Simulation summary

crystal, space group, method, remark, atomic volume [Å³ per atom]
KBeN, Cmce, PET-OMat-S (machine-learned potential), doubtful: it relaxed to a cell whose proportions differ from the given one's by over 8%, 15.3
SrFe₂C₂, "I4/mmm, tetragonal", DFT-HSE06, -, 12.6